crystal & space group & system & theory & theoretical smallest direct gap [eV] & observed \\
\hline
GaBAs$_{2}$ & R3m & under uniaxial strain of +1.5% in the [0001] direction & HSE06 & 1.011 & - \\
TiSi$_{2}$C$_{3}$ & I$\bar{4}$m2 & (001) biaxial strain, ε = +1% & HSE06 & 1.713 & - \\
zinc-blende AlP & F-43m & - & PBE & 3.076 & smallest direct gap 3.62 eV (zincblende, 300 K, excitonic gap, photoluminescence) \\
ScInN2 & P4/mmm & - & HSE06 & 1.931 & - \\